Task: estimate the HSE06 on r2SCAN geometries result for a Zn atom (neighbours O at 1.87, 1.87, 2.07 and 2.08 Å; H at 1.85 Å; nearest metal Zn at 2.81 Å; 1.85 Å from the defect) at interstitial H (charge 0; as H on metal; nearest metals Zn at 1.7 Å, Zn at 1.9 Å, In at 2.7 Å, Ga at 2.9 Å and Ga at 3.1 Å) in a-InGaZnO4 obtained at a quenching rate of 270 K ps⁻¹ (remark: a learned potential made the glass; the structure isn't a minimum in HSE06; this form is never the stable one in HSE06).
Answer: s-orbital spin population in the atom's PAW sphere -0.014 electrons, l = 1 projected spin population in the atom's PAW augmentation sphere -0.008 electrons and atomic d spin population ρ_d within the PAW radius 0.087 electrons